First-principles data

Within PBEsol, the band of the antisymmetric B-H stretch of BH2 bonded to Ge and Si (one mode per cell) at the reacting site after the step BH3(g) → BH2* + H* (at the two atoms of one dimer (bare Si and bare Ge)) on Si(001)-2×1 with all other surface sites capped by H (cell area 2.4 nm²) (remark: not checked against measurements; the product may have lower forms; rough, from few k-points) is found to have a per-cell infrared absorption intensity summed over x and y in the surface plane of 52 km/mol.

Within scalar-relativistic MP2, a two-atom system of uncharged Si and Ni in free space (lowest electronic state found, relative to the separated-atom limit) (remark: not checked against measurements; less sure, as one determinant describes the pair poorly) is found to have a pair interaction energy at an interatomic distance of 0.8 Å of 150.3 eV.

Within r²SCAN + one-dimensional multiphonon theory with HSE06 coupling, Ca on Ga's site next to a vacancy of N in wurtzite GaN in P63mc (net spin 0 μB at charge +2 and 1 μB at charge +1) (remark: such values missed their lab check badly, and real capture can be far faster) is found to have a hole-capture cross section of the +1 charge state at 300 K, direct multiphonon process of 3.2e-18 cm².

inverse perovskite La3InN (r2SCAN lattice parameters and atomic positions) was studied in LAK + Boltzmann transport with a constant relaxation time (remark: the same calculation in r2SCAN missed its lab check on Hall coefficients for a constant mean free path; without dispersion, so weakly bound layers or chains may lie too far apart), where its ordinary low-field Hall coefficient R_H at 295 K (negative for electrons) equals -5.27 ×10⁻¹⁰ m³/C.

The reaction Si-O + NH3 → Si-NH2 + H-O of one molecule with one Si-O bond in a-Al2SiO5 (mean value for 3 representative bonds) was studied in PBE0-D3(BJ) on r²SCAN+rVV10 geometries (remark: barely checked against measurements; a learned potential made the glass; probably about 0.2 eV too low, to judge by coupled cluster on molecules; the search is unsure in glasses with a metal; at some sites the attacked bond doesn't fully break; at some sites a higher saddle may lie on the way), where its transition-state energy relative to the gas-phase molecule and pristine glass equals 2.11 eV.

The Re_Hf defect in polar orthorhombic HfO2 in Pca21 was studied in G0W0 from r²SCAN + r²SCAN relaxation energies (remark: spin-orbit coupling matters here, and is left out; less sure for a partly filled d or f shell; a charge may not be stable; the host's gap may be too narrow; not converged with the cell's size; not checked against measurements), where its triple acceptor level (2−/3−) above E_v equals 4.96 eV.

Within B2GP-PLYP-D3(BJ)//ωB97X-D3(BJ), the gas-phase dissociative ionization e⁻ + EtCp → C7H8⁺ (SMILES CCC1=CC=C[C]1) + H + 2 e⁻ (parent molecule: ethylcyclopentadienyl radical) (remark: not checked against measurements; a ground state's spin is unsure) is found to have an E_th (thermochemical, 0 K) of 12.76 eV.

Within HSE06 on r²SCAN geometries, a Zn atom (bonded to 4 O; 3.88 Å from the defect) at interstitial H (charge -1; as a hydroxyl; nearest metals Zn at 2.3 Å, Ga at 2.3 Å, In at 2.6 Å, Ga at 2.7 Å and Ga at 3.2 Å) in amorphous InGaZnO4 (remark: such values missed their lab check; a learned potential made the glass; it may ionize in a larger cell; metals trap two of the electrons, and in HSE06 such forms are almost never as stable as charge +1; includes a lasting rearrangement of the glass) is found to have a C_Q (e²qQ/h) of ⁶⁷Zn of 44.1 MHz.

The Be_Al defect in sapphire (Al2O3) (charge state -1, Be relaxed off-center) was studied in PBEsol, where its on-site force constant of Be along the softest direction equals 4.4 eV/Å², its on-site IFC of Be (intermediate axis) equals 14.6 eV/Å² and its largest eigenvalue of the on-site force-constant matrix of Be equals 14.6 eV/Å².

Within LAK on r²SCAN geometries, an O vacancy (charge +1; the missing O was bonded to 3 Ga and 1 Zn; nearest metals Ga at 1.6 Å, Ga at 1.9 Å, Zn at 2.6 Å, Ga at 2.8 Å and Ga at 3.6 Å) in amorphous Ga-Zn-O with Ga:Zn = 5:1 (remark: not checked against measurements; a learned potential made the glass; this form is never the stable one in HSE06) is found to have an rms EPR linewidth ΔB_rms (whole pattern, In, Ga and H hyperfine structure) of 48.1 mT, a standard deviation of the full EPR spectrum due to In, Ga and H hyperfine splittings excluding the largest-contributing nucleus of 26.3 mT and a participation ratio (PR) of the spin density as a fraction of a roughly 170-atom cell of 0.045.

Within r²SCAN-D4//ωB97X-D3(BJ), the gas-phase ion-pair formation e⁻ + BCl2(NEt2) → BCl(NEt2)⁺ + Cl⁻ + e⁻ (remark: not checked against measurements) is found to have an E_th (thermochemical, 0 K) of 7.67 eV.

dissociative electron ionisation of an isolated AlH3(PH3) molecule giving neutral AlH2(PH3), H⁺ and 2 outgoing electrons was studied in CCSD(T)//ωB97X-D3(BJ) (remark: not checked against measurements), where its E_th (thermochemical, 0 K) equals 17.18 eV.

Within B2GP-PLYP-D3(BJ)//ωB97X-D3(BJ), the gas-phase dissociative ionization e⁻ + EtCp → C7H8 (SMILES CCC1=CC=C[C]1) + H⁺ + 2 e⁻ (parent molecule: ethylcyclopentadienyl radical) (remark: not checked against measurements) is found to have an E_th (thermochemical, 0 K) of 18.40 eV.

Al/V-substituted TiO2 with the α-PbO2 crystal structure (1 Ti-site Al and 1 Ti-site V per 8 f.u.) (lowest in energy of the arrangements tried, cell shape and volume relaxed, space group C2) was studied in HSE06 on r²SCAN+rVV10 geometries (remark: not checked against measurements; the α-PbO2-type cell's phonons weren't tested), where its calculated band gap equals 3.5 eV.

Within transition-state theory on HSE06-D3(BJ)//r²SCAN+rVV10, the reaction Ge-H* + PH3 → Ge-PH2* + H2 on H/Ge(100)-(2×1) at one H per dimer atom (1.28 nm² supercell, gas pressure 10 Pa) (remark: r2SCAN+rVV10 missed its lab check on sticking probabilities; with estimated vibrations) is found to have a base-10 logarithm of the unimolecular rate constant from the adsorbed state in s⁻¹ at 250 °C of -8.4.

Within RPBE//rev-vdW-DF2, the reaction Ru(chd)(CO)3(g) + SiHCl3(g) → RuSi(s) + C6H6(g) + 3 CO(g) + 3 HCl(g) (chd: 1,3-cyclohexadiene) (remark: this method missed its lab check, putting depositions too far uphill) is found to have a reaction energy without zero-point or thermal corrections of 3.09 eV, a free energy change of the reaction at 200 °C, 1 bar of each gas of -0.62 eV, a free energy change of the reaction at 300 °C, 1 bar of each gas of -1.31 eV and a free energy change of the reaction at 400 °C, 1 bar of each gas of -1.99 eV.